{"formula": "amorphous InGaZnO4 with 6.9 OH per nm²", "case": "surface Ga atom (bonded to 3 O, and to O of the adsorbate; 1.0 Å below the adsorbate-free surface's top heavy atom) beside adsorbed atomic O, coverage 0.86 per nm²", "xc": "HSE06 ΔSCF on r2SCAN+rVV10 geometries", "remark": "its lab check passed, but had no case like this; one small patch, and a learned potential made the glass; the surface is metastable, as it has a lower form; its calibration, in a metal, may not carry over; a bond of the surface opens", "Ga 2p3/2 binding energy (referenced to the vacuum level of the adsorbate-free surface, calibrated to one measured line) [eV]": 1122.29}
{"formula": "bare GaAs(110)", "case": "surface Ga atom (bonded to 3 As, and to O of the adsorbate; 0.4 Å below the adsorbate-free surface's top heavy atom) beside intact adsorbed acetylacetone (enol), coverage 0.74 per nm²", "xc": "HSE06 ΔSCF on r2SCAN+rVV10 geometries", "remark": "its lab check passed, but had no case like this; its calibration, in a metal, may not carry over", "Ga 2p3/2 binding energy (referenced to the vacuum level of the adsorbate-free surface, calibrated to one measured line) [eV]": 1122.04}